Simulation summary

Within PET-MAD-S 1.6 (machine-learned potential), the point defect Ca(Nb) in A15 AuNb3 (1 in 24) is found to have a substitution energy of 1.1 eV. Within r2SCAN-L, P substituting for O (6-fold site) in La2CuO4 (Cmce) (1 in 16) (remark: doubtful: it includes the strain energy of another functional's geometry) is found to have a substitution energy of 4.8 eV. The point defect Ru(Co) in AlCoMn2 (F-43m, cubic) (1 in 8) was studied in TM (remark: doubtful: it includes the strain energy of another functional's geometry), where its substitution energy equals -0.2 eV. Within BEEF-vdW, the point defect Si(Al) in ytterbium dialuminide (Fd-3m, cubic) (1 in 16) (remark: doubtful: it includes the strain energy of another functional's geometry) is found to have a substitution energy of -0.1 eV.